Calculated properties

Within r2SCAN+rVV10, SiMe3(OMe) adsorbed on Si0.5Ge0.5(100)-(2×1), with one H on each dimer atom (0.82 intact molecules per nm²) (remark: one random arrangement of the alloy) is found to have a shortest nonbonded distance from adsorbate O to surface Ge of 3.45 Å.